Crystal & Space group & Case & Theory & Result \\
\hline
RbLi2InBr6 & R-3 & - & HLE16 & CBM effective mass 1.87 m_e \\
Sn2Pb3MgSe6 & P3m1 & +1.8% shear, axes [11-20] and [1-100] & PET-OMAD-S (machine-learned potential) & energy relative to the unstrained structure 0.669 meV/atom; shear stress τ 0.444 GPa \\